| Crystal | Space group | System | Theory | Remark | Separation of the ruthenium–silicon neighbours most extended by the load under a mean linear strain of 6% [Å] | Separation of the ruthenium–silicon neighbours most extended by the load under a mean linear strain of 8% [Å] | Separation of the ruthenium–silicon neighbours most extended by the load under a mean linear strain of 10% [Å] | Separation of the ruthenium–silicon neighbours most extended by the load under a mean linear strain of 12% [Å] | Separation of the ruthenium–silicon neighbours most extended by the load under a mean linear strain of 14% [Å] | Separation of the ruthenium–silicon neighbours most extended by the load under a mean linear strain of 16% [Å] |
|---|---|---|---|---|---|---|---|---|---|---|
| ruthenium monosilicide | Pm-3m | under hydrostatic tension | r²SCAN | past the first instability in r2SCAN | 2.674 | 2.725 | 2.775 | 2.826 | 2.876 | 2.927 |